{"formula": "BaTi2F10", "sg": "C2/c", "case": "Ho on Ba's site", "xc": "r2SCAN with HSE06 band edges", "remark": "further charges may be stable", "emission linewidth at 300 K for hole capture by the 0 charge state [eV]": 0.75}
{"formula": "beryllium sulfide (BeS)", "sg": "#136", "case": "(100) facet, Be-terminated, with S beneath, from the bulk band edges", "xc": "HSE06", "electron affinity [eV]": 2.84}
{"formula": "WOF4", "sg": "I4", "case": "Ta on W's site", "xc": "r2SCAN+rVV10 with HSE06 band edges", "remark": "further charges may be stable", "emission FWHM at 300 K for electron capture in charge state 0 [eV]": 0.83}
{"formula": "CaV₄O₆", "sg": "#63", "case": "(130) facet, terminated by a half-occupied layer of CaO, with O beneath", "xc": "r²SCAN", "on-site magnetic moment μ of the outermost V atoms [μ_B]": 1.53}
{"formula": "Ca₃Fe₃N₅", "sg": "#2", "case": "(101̄) facet, Ca-terminated, with Fe beneath, from the bulk band edges", "xc": "r²SCAN", "electron affinity [eV]": 1.64}
{"formula": "Zr₃Ga₂", "sg": "#127", "case": "(100) facet, Zr-terminated, with Ga beneath and, on the other side, Ga-terminated, with Zr beneath", "xc": "r²SCAN", "mean surface energy γ [J m-2]": 1.91, "half the trace of the mean surface stress tensor (tensile positive) [N/m]": 1.2}
{"formula": "chalcopyrite InGaP₂", "sg": "#122", "case": "self-trapped hole (STH)", "xc": "r²SCAN", "remark": "no self-trapped carrier was found", "E_ST [eV]": 0.00}
{"formula": "AgMgAlF6", "sg": "P-31c", "case": "(10-12) surface, ending in 3 F over F, from the bulk band edges", "xc": "HSE06", "ionization potential [eV]": 8.18}